Calculated properties

We ran rigid-ion Morse (force field) on Ti₃SrBa₂O₉ [Amm2] ((001) in-plane biaxial strain of -1.5%, no out-of-plane cell relaxation) (remark: doubtful) and found that its strain energy per atom is 7.392 meV per atom and its average in-plane normal stress (+ tensile, − compressive) is -6.521 GPa.
When Cd₄BeSe₂Te₃ [Cm] (uniaxial strain ε = +2% along [001]) is calculated with revTPSS, the strain energy per atom is 1.130 meV per atom and the longitudinal stress in uniaxial tension (+) or compression (−) is 0.626 GPa.
We ran PET-OMAD-S (machine-learned potential) on a 2D form of IrCoCl₆ (in-plane strain: +0.75%, biaxial) and found that its strain energy per atom is 0.817 meV per atom and its mean normal membrane stress (tension positive) is 0.464 N/m.
When SiGe [Cm] (-0.8% uniaxial strain along [010]) is calculated with Tersoff (force field), the strain energy per atom is 0.603 meV per atom and the longitudinal stress in uniaxial tension (+) or compression (−) is -1.134 GPa.